Calculated properties

monoclinic Zr5TaC6 [C2/m, monoclinic] by DFT-r2SCAN => shear modulus G 190 GPa, E 454 GPa, Poisson's ratio 0.20, crystallographic density D_x 7.74 g/cm3, modulus of hydrostatic compression 248 GPa, universal anisotropy index (5G_V/G_R + K_V/K_R − 6) 0.01
Ba3SnAs4 [Pnma] by r2SCAN+rVV10 => electron effective mass along b 0.42 m_0, electron m* (∥ a) 1.2 m_0, electron effective mass m_e* along the c direction 3.6 m_0
tetragonal Ta3Ru [P4/mmm, tetragonal] by DFT-r2SCAN => mean Bader charge on tantalum atoms 0.42 e, mean Bader charge on ruthenium atoms -1.25 e
Ca(AsF6)F [P-1] by DFT-r2SCAN => electron effective mass along a direction 10° from [011] 0.95 m_0, electron effective mass along a direction 6° from [11−1] 1.1 m_0, effective mass of electrons at an angle of 22° to the normal of the (100) plane 1.2 m_0